Simulation summary

hexagonal Ti₆SnBi₂ (P6̄2m, No. 189) by DFT (r2SCAN) => bulk modulus 109 GPa
PbFCl-type lanthanum fluoride sulfide by DFT (LDA) => hole mass (harmonic mean over directions) 0.602 m_e
orthorhombic ordered ReSTe₀.₅Se₀.₅ (Imm2, No. 44) by hybrid DFT (HSE06) (remark: doubtful: it includes the strain energy of another functional's geometry) => formation energy -0.49 eV/atom
AuAg (Pm-3m) by hybrid DFT (HSE06) => volume 17.8 Å³/atom